DFT results

Crystal & Space group & System & Theory & Remark & Result & observed \\
\hline
zinc-blende GaAs & F-43m & - & DFT (LDA) & - & formation energy -0.3 eV/atom & formation enthalpy = -17.7 kcal/mol (298 K) \\
TiTaZn4 & P4/mmm & - & HSEsol+SOC & - & volume 15 Å³/atom & - \\
Cs2AuInH6 & Cm & - & DD-RSH-CAM & - & theoretical band gap 5.7 eV & - \\
Ti$_3$ZrTe$_8$ & R$\bar{3}$m, #166 & - & rVV10 & - & bulk modulus 29 GPa & - \\
HgMn$_3$Te$_4$ & P1, #1 & uniaxial [010] strain of +3% & mTASK & - & magnetic moment 0.0 μB/atom & - \\
Ga$_2$ScY & Amm2, #38 & - & DFT-r2SCAN & - & lowest optical phonon at the zone centre (negative if imaginary) 106.0 cm⁻¹ & - \\
ZnCd$_4$Se$_5$ & I$\bar{4}$m2, #119 & - & DFT-HSE06 & - & lowest optical phonon at the zone centre (negative if imaginary) 37.02 cm⁻¹ & - \\
W2VSi2Ge & Cmmm & - & HSE03 & - & density of states within about 0.2 eV of the Fermi level 0.552 states/eV per atom & - \\
Zr6Zn2AlIn3 & I4mm & on the lattice of Ti6Zn2AlIn3 & DFT-r2SCAN & without LO-TO splitting & highest zone-center phonon 337 cm-1 & - \\
AgAu & P4/nmm, #129 & - & DFT-HSE06 & doubtful: the k-mesh, or the interpolation on it, may be too coarse & density of states within about 0.2 eV of the Fermi level 0.196 states/eV per atom; mean Fermi velocity 14.12 10⁵ m/s & - \\
GaNaCs$_2$Br$_6$ & Fm$\bar{3}$m, #225 & - & DFT-r2SCAN & - & volume 33 Å³/atom & - \\
In4GaP3Sb2 & R3m & -0.8% biaxial strain in the (11-20) plane & DFT-r2SCAN & - & lattice constant a 4.275 Å; lattice constant c 52.68 Å; density 5.134 g/cm³; mean distance to the nearest neighbour 2.576 Å; shortest distance from Sb to its first shell of neighbours 2.635 Å; longest distance from Sb to its first shell of neighbours 2.805 Å & - \\
Ta$_2$Hf$_2$CN$_3$ & Pmmm, #47 & - & DFT-HSE06 & - & theoretical band gap 0.0 eV & - \\
SnLiP & P3m1, #156 & - & DFT (LDA) & - & volume 21 Å³/atom & - \\
rhombohedral KAg2AsCl6 & R-3 & - & PET-MAD-S 1.6 (machine-learned potential) & - & elastic constant C44 5.55 GPa; Poisson's ratio (Hill average) 0.323; longitudinal speed of sound in a polycrystal 2.850 km/s; transverse speed of sound in a polycrystal 1.459 km/s; elastic Debye temperature 158.7 K & - \\
Sn$_3$Sb$_2$Se$_6$ & P$\bar{3}$1m, #162 & - & DFT-PBEsol & - & bulk modulus 42 GPa & - \\
GaAl4P5 & I-4 & - & DFT-PBEsol & - & transverse speed of sound in a polycrystal 4.163 km/s; elastic Debye temperature 504.8 K & - \\
Sc8Si3C3 & C2 & - & DFT-r2SCAN & - & density 3.299 g/cm³; mean distance to the nearest neighbour 2.330 Å; lattice constant a 10.89 Å; lattice constant b 7.653 Å; lattice constant c 7.735 Å; β of the conventional cell 131.5 ° & - \\
Ga$_3$InSc$_2$N$_6$ & Pm, #6 & - & DFT-PBEsol & doubtful & static dielectric constant 74 & - \\
Au2Al & I4/mcm & on the lattice of Au2In & DFT-PBEsol & - & Drude plasma energy (mean over directions) 6.403 eV; Drude plasma energy (in the basal plane) 5.729 eV; Drude plasma energy (along c) 7.572 eV; resistivity times mean free path, ρλ (mean over directions) 12.19 10⁻¹⁶ Ω m²; resistivity times mean free path, ρλ (in the basal plane) 14.07 10⁻¹⁶ Ω m²; resistivity times mean free path, ρλ (along c) 9.613 10⁻¹⁶ Ω m² & - \\
InPO$_4$ (indium phosphate) & I4$_1$/amd, #141 & - & DFT-HSE06 & - & theoretical smallest direct gap 5.160 eV & - \\
SnAu$_2$GeBr$_6$ & R$\bar{3}$, #148 & - & DFT-HSE06 & - & theoretical band gap 1.9 eV & - \\
CaAg2Te2 & P-3m1 & - & PET-OMAD-S+D3(BJ) (machine-learned potential) & - & volume 25 Å³/atom & - \\
Sr$_2$CuO$_3$ (distrontium cuprate) & Immm, #71 & - & PET-OMAD-S (machine-learned potential) & without LO-TO splitting & highest zone-center phonon 524 cm-1 & - \\